First-principles data

Compound, System, Functional, Remark, Standard Gibbs energy change at 25 °C [kJ/mol]
"aqueous conversion of [Ce(SO4)2(H2O)6]⁻ (capped square antiprismatic, doublet, ligand bound by 3 sulfuryl O) to [Ce(SO4)2(H2O)5]⁻ (capped square antiprismatic, doublet, ligand bound by 4 sulfuryl O)", "balanced by liquid water; ligand, in any protonation state: sulfate", ωB97M-V/SMD//B3LYP-D4 with 12 explicit outer waters and a learned potential's vibrations, not checked against measurements; unsure by about 10 kJ/mol, 34.0